low-density a-InGaZnO₄ model with ρ = 5.24 g·cm⁻³, O vacancy (charge +1; the missing O was bonded to 2 Ga and 2 Zn; nearest metals Ga at 1.7 Å, Ga at 1.9 Å, Zn at 2.5 Å, Zn at 3.3 Å and Zn at 3.7 Å) / HSE06 on r2SCAN geometries (remark: not checked against measurements; a learned potential made the glass; this form is never the stable one in HSE06) / standard deviation of the complete electron paramagnetic resonance line shape from hyperfine coupling to indium, gallium and hydrogen nuclei 50.2 mT / standard deviation σ of the entire In, Ga and H hyperfine pattern in ESR after removing the nucleus with the largest contribution 29.5 mT / spin participation ratio (as a fraction of a cell of about 170 atoms) 0.044